Computed values

r²SCAN on HSE06 geometries gives a Ge–vacancy defect pair (GeAl–VAl) in α-aluminum oxide (R-3c) (charge -1, spin 1/2, about C1 symmetry, nucleus: Al with 6 O at 1.91 to 1.93 Å, part of the defect, 3.75 Å from the atom with the most spin) a quadrupole coupling eQVzz/h of ²⁷Al of 3.45 MHz and a net spin on the atom (in its Voronoi cell) of 0.000 electrons.